Computed values

Nb2VPd9 in P4/mmm, neutral B interstitial, 24-atom cell; r²SCAN; maximum change in position of a host atom 0.174 Å
HfTi5In6 in Immm, No. 71; HSE06; average DOS within approximately ±0.4 eV of the Fermi level 0.517 states/eV per atom